First-principles data

When a Ga atom (bonded to 4 O; 3.44 Å from the defect) at interstitial H (charge -1; as a hydroxyl; nearest metals Zn at 2.6 Å, In at 2.7 Å, Ga at 3.4 Å, Ga at 3.5 Å and Zn at 3.6 Å) in reduced-density amorphous InGaZnO$_{4}$ (ρ = 5.24 g cm⁻³) is calculated with r²SCAN (remark: such values missed their lab check; a learned potential made the glass; metals trap two of the electrons, and in HSE06 such forms are almost never as stable as charge +1; includes a lasting rearrangement of the glass; the sign means little, as η is near 1), the ⁷¹Ga quadrupolar coupling constant C_Q is 17.8 MHz and the quadrupolar asymmetry is 0.97.
When SiH$_{3}$Cl* dissociation into SiH$_{2}$Cl* and H* on the Si-terminated (112) surface of tetragonal WSi$_{2}$ with 12.9 preadsorbed O atoms per nm² (A = 1.24 nm²) is calculated with rev-vdW-DF2 (remark: this method missed its lab check on clean surfaces' barriers; the surface itself rearranges; may include a further rebuilding of the surface; it binds differently on the clean surface; the clean surface's value is doubtful), the change in apparent activation energy relative to the clean surface, both measured from the gas phase is 0.79 eV.